{"formula": "diamond cubic Si", "sg": "Fd-3m", "case": "Pt on Si's site next to interstitial F, net spin 1 μB at charge 0 and 0 μB at charge -1, in a metastable form at charge -1", "xc": "r2SCAN", "remark": "one charge would lose its carrier to a band; such barriers missed their lab check, and real ones can be far lower", "classical capture barrier from the configuration-coordinate curves (electron capture at charge 0) [eV]": 0.03, "Marcus capture barrier (electron capture at charge 0) [eV]": 0.03, "Marcus capture barrier (hole capture at charge -1) [eV]": 0.98}
{"formula": "wurtzite AlN", "sg": "P63mc", "case": "Mn on Al's site, charge +2, spin 1, about C3v symmetry, nucleus: Mn with 4 N at 1.80 to 1.81 Å, part of the defect and with the most spin", "xc": "r²SCAN on HSE06 geometries", "net spin on the atom (in its Voronoi cell) [electrons]": 1.952}
{"formula": "isolated Sn adatom on the bare NiAl(110) surface", "case": "unreacted with the surface", "xc": "r²SCAN+rVV10", "remark": "this method missed its lab check", "binding energy against the free atom (positive if bound) [eV]": 3.87}
{"formula": "P-4m2 Si3Ge with 3.8×10²⁰ Te atoms/cm³ occupying 1.04% of the Si positions", "case": "chemically ordered alloy, supercell of neutral dopants, mm2 dopant site with 2 Si and 2 Ge nearest neighbors, lattice constants from undoped r2SCAN, SOC not included", "xc": "r2SCAN", "remark": "the same calculation in HSE06 missed its lab check; another form is close in energy, and other methods may prefer it", "optical effective mass (undoped host with as many electrons in rigid bands) [m_e]": 0.444, "unscreened plasma energy (undoped host with as many electrons in rigid bands) [eV]": 1.53}
{"formula": "InAlP2", "sg": "P-4m2", "case": "N_i center", "xc": "DD-RSH-CAM", "remark": "a lower state may be missing; this method missed its lab check", "transition level above valence band (+1/0) [eV]": 0.52, "transition level below conduction band (+1/0) [eV]": 1.85, "transition level above valence band (0/-1) [eV]": 1.10, "transition level below conduction band (0/-1) [eV]": 1.28}
{"formula": "hydroxylated anatase TiO2(001), with 4.7 terminal OH per nm²", "case": "C atom (in C9H24N3Ti; bonded to 3 H and C; one of 3 alike) of the adsorbed product of the step O-H* + Ti(NEtMe)4 → O-Ti(NEtMe)3* + HNEtMe, coverage 0.78 per nm²", "xc": "PBEsol ΔSCF on r²SCAN+rVV10 geometries", "remark": "not checked against measurements; the real surface's full reconstruction is left out; the product may have lower forms", "core-level C 1s binding-energy shift (relative to C bonded to 3 H and C in gaseous Ti(NEtMe)4) [eV]": -0.20}
{"formula": "a shorted capacitor of tetragonal (P4mm) BaTiO3 (001) between Pt(001) electrodes", "case": "17 cation planes thick, ending in BaO, fcc Pt strained to fit the film, abrupt single-domain model, with Sr in place of all the outermost cations at its top interface, polarized toward the top interface", "xc": "TASK on r²SCAN+rVV10 geometries", "remark": "the same calculation in HSE06 missed its lab check", "electron barrier (interface that the polarization points away from) [eV]": 0.84, "electron barrier (interface that the polarization points toward) [eV]": 0.75, "hole barrier (interface that the polarization points away from) [eV]": 1.78, "hole barrier (interface that the polarization points toward) [eV]": 1.87}
{"formula": "3-atom Mn cluster supported on H-covered Ru(0001) (one full layer of H, all in fcc hollows)", "xc": "r²SCAN+rVV10", "remark": "this method missed its lab check; reactions weren't searched for, so a lower one may exist", "energy of a form that breaks surface bonds, relative to the lowest intact form [eV]": -0.96}
{"formula": "gaseous CrO2HEt", "case": "name: ethylhydridodioxochromium", "xc": "binary-encounter-Bethe (BEB) theory on G0W0 levels//ωB97X-D3(BJ)", "remark": "not checked against measurements", "peak total electron-impact ionization cross section [Å²]": 12.7, "electron energy at the peak of the ionization cross section [eV]": 87}
{"formula": "bare hexagonal La2O3(0001)", "case": "Cl atom (in ClF; bonded to F, and to La of the surface) of reacted ClF3 (split into ClF (on La) and 2 × F (on La)), coverage 0.83 per nm²", "xc": "HSE06 ΔSCF on r²SCAN+rVV10 geometries", "remark": "its lab check passed, but had no case like this; other products may be lower; a little less sure, as it converged slowly", "core-level Cl 2p3/2 binding energy (from the vacuum level of the adsorbate-free surface, calibrated to one measured line) [eV]": 205.96}
{"formula": "Ni", "sg": "Fm-3m", "case": "{100}-microfaceted close-packed step (A step) on the (111) surface, single-layer height, without reconstruction", "xc": "LDA on rescaled PBEsol geometries", "remark": "not checked against measurements; fitted to a few narrow terraces", "step-step repulsion coefficient A (in an energy per length of A/w² for terraces of width w) [meV Å]": 93}
{"formula": "non-crystalline In-Ga oxide of metal composition In:Ga = 1:2", "case": "O atom (bonded to 1 In and 2 Ga; 2.84 Å from the defect) at an O vacancy with one H 2.7 Å away (charge -1; as H on metal; the missing O was bonded to 1 In and 2 Ga; the metals nearest to the vacant site are Ga at 0.8 Å, In at 2.3 Å, Ga at 2.8 Å, Ga at 3.2 Å and Ga at 3.5 Å)", "xc": "HSE06 on r²SCAN geometries", "remark": "such values missed their lab check; a learned potential made the glass; metals trap two of the electrons, and in HSE06 such forms are almost never as stable as charge +1", "quadrupole coupling C_Q of ¹⁷O [MHz]": 5.36}
{"formula": "m-ZrO2", "case": "Au_Zr center, spin magnetic moments of 0 and 1 μB in charge states +1 and 0, respectively", "xc": "r2SCAN", "remark": "one charge is never the lowest (negative U); the carrier changes its orbital on the way; one vibration describes it poorly; the host also self-traps holes; from an extrapolated curve; such barriers missed their lab check, and real ones can be far lower", "classical capture barrier from the configuration-coordinate curves (hole capture at charge 0) [eV]": 0.60, "Marcus capture barrier (hole capture at charge 0) [eV]": 0.60}
{"formula": "monoclinic (P21/c) HfO2 with Ca on 6.25% of the cation sites and Nb on 12.5% of the cation sites", "case": "stress-free, one quasi-random Hf26Nb4Ca2O64 cell", "xc": "r2SCAN", "mean static permittivity (at fixed strain)": 19.2, "lowest principal static permittivity (at fixed strain)": 15.5, "middle principal static permittivity (at fixed strain)": 20.1, "highest principal static permittivity (at fixed strain)": 21.9}
{"formula": "HfZrO4", "sg": "Pc", "case": "Al_Hf-Ta_Hf, polar orthorhombic phase, Hf and Zr in alternate (001) planes, charge +1, spin 1/2, about C1 symmetry, nucleus: Hf with 7 O at 2.05 to 2.27 Å, 3.72 Å from the atom with the most spin", "xc": "PBEsol on HSE06 geometries", "remark": "the isotropic part lacks core polarization", "isotropic ¹⁷⁷Hf hyperfine coupling a [MHz]": -7.48, "axial ¹⁷⁷Hf hyperfine coupling b (A∥ = a + 2b) [MHz]": 0.17}
{"formula": "monoclinic Ga2O3", "case": "Fe_Ga-Li_i, charge +1, spin 5/2, on the Ga site with 6 O at a mean 2.00 Å, about C1 symmetry, nucleus: O with 2 Ga at 1.84 Å and 1 Fe at 1.95 Å, 1.95 Å from the atom with the most spin", "xc": "HSE06", "principal ¹⁷O hyperfine value (smallest in size) [MHz]": -12.4, "principal ¹⁷O hyperfine value (middle in size) [MHz]": -15.4, "principal ¹⁷O hyperfine value (largest in size) [MHz]": -19.6, "core-polarization part of the isotropic ¹⁷O hyperfine coupling [MHz]": 2.83}
{"formula": "m-HfO2", "case": "Lu_Hf-Zr_Hf, charge +1, spin 1, about C1 symmetry, nucleus: O with 1 Zr at 2.07 Å, 1 Hf at 2.10 Å, 1 O at 2.34 Å and 1 Lu at 2.43 Å, 2.95 Å from the atom with the most spin", "xc": "HSE06", "principal ¹⁷O hyperfine value (smallest in size) [MHz]": 11.0, "principal ¹⁷O hyperfine value (middle in size) [MHz]": 12.4, "principal ¹⁷O hyperfine value (largest in size) [MHz]": -103, "core-polarization part of the isotropic ¹⁷O hyperfine coupling [MHz]": 32.8}
{"formula": "La in place of Hf at the 180° domain wall on (010) in polar orthorhombic (Pca21) Hf0.5Zr0.5O2", "case": "with the tetragonal pattern kept and the polar layers in register, cations ordered in planes that alternate along c, at -1% biaxial strain across the polar axis, charge -1, defect at (0, 0, 0) of the non-polar parent's cell, one defect per 53 Å² of wall", "xc": "LDA on r²SCAN+rVV10 geometries", "remark": "not checked against measurements; the wall slides freely from some places; the wall is held partway through a step, so it depends on the defects' spacing; uncorrected for its images' field, which can attract the wall", "binding energy to the wall (positive if they attract) [eV]": 0.507}
{"formula": "gaseous BiC4H10 in the saturated vapor over solid Bi2(Et)4", "case": "P21/c molecular crystal with 2 formula units in the primitive unit cell", "xc": "r²SCAN+rVV10//rev-vdW-DF2", "remark": "the same calculation in rev-vdW-DF2 missed its lab check on differences between like compounds; melting and decomposition are ignored", "mole fraction (at the temperature where the vapor pressure is 1 Torr)": 5e-07}
{"formula": "zinc-blende BP", "sg": "F-43m", "case": "interstitial Mg, charge +2", "xc": "r²SCAN + T-matrix", "remark": "not checked against measurements", "lowest resonant phonon-scattering frequency (sharp or broad, from the scattering phase shifts) [THz]": 11}
{"formula": "3C-SiC", "case": "Si_C center, 3C polytype, charge +1, spin 1/2, about Cs symmetry, nucleus: Si with 3 C at 1.87 to 1.88 Å and 1 Si at 2.16 Å, 2.16 Å from the atom with the most spin", "xc": "HSE06", "remark": "the isotropic part lacks core polarization", "isotropic ²⁹Si hyperfine coupling a [MHz]": 9.36, "axial ²⁹Si hyperfine coupling b (A∥ = a + 2b) [MHz]": -1.19}
{"formula": "rock-salt MgO with 2 Al for Mg and 2 Li for Mg in 16 formula units", "case": "lowest arrangement found, stress-free, space group P4/mmm, pseudocubic axes a ≤ b ≤ c", "xc": "PBEsol", "remark": "the same calculation in PBEsol on the r2SCAN+rVV10 structure missed its lab check", "optical permittivity along a": 3.17, "optical permittivity along b": 3.16, "optical permittivity along c": 3.16}
{"formula": "amorphous phase of In-Ga-Zn-O with 2:1:1 cation stoichiometry", "case": "Zn atom (with a share of the trapped electrons; neighbours O at 1.96 and 1.98 Å; H at 2.00 Å; nearest metal Ga at 2.47 Å; 1.53 Å from the defect) at an O vacancy holding one H (charge -1; as H on metal; the missing O was bonded to 1 In, 1 Ga and 1 Zn; nearest metals Zn at 1.5 Å, Ga at 1.8 Å, In at 2.0 Å, Ga at 2.7 Å and Zn at 3.5 Å)", "xc": "r2SCAN", "remark": "such values missed their lab check; a learned potential made the glass; the structure isn't a minimum in HSE06; it may ionize in a larger cell; metals trap two of the electrons, and in HSE06 such forms are almost never as stable as charge +1", "quadrupole coupling C_Q of ⁶⁷Zn [MHz]": 42.1, "field-gradient asymmetry η": 0.35}
{"formula": "Si2Cl6 adsorbed on Si-terminated CoSi2(111) precovered with 2.7 ethylcyclopentadienyl (EtCp) per nm²", "case": "cell cross-section 1.49 nm^2", "xc": "RPBE//rev-vdW-DF2", "remark": "the same calculation in rev-vdW-DF2 missed its lab check on clean surfaces", "adsorption energy (negative if bound) [eV]": 0.37}